B3LYP-D4/C-PCM with no outer waters predicts that [Ga(S$_{2}$O$_{3}$)(H$_{2}$O)$_{5}$]⁺ in aqueous solution (octahedral, singlet, ligand bound by 1 S; ligand, in any protonation state: thiosulfate) has a bond length from Ga to the ligand's S of 2.335 Å, a shortest bond length from Ga to water of 2.027 Å and a longest bond length from Ga to water of 2.056 Å.